DFT results

At the r²SCAN+rVV10 level, monoclinic SnSeS [P2₁/c, #14] shows a density of 4.34 g/cm³, an energy above competing phases of 109 meV/atom and a cohesive energy of 3.45 eV/atom.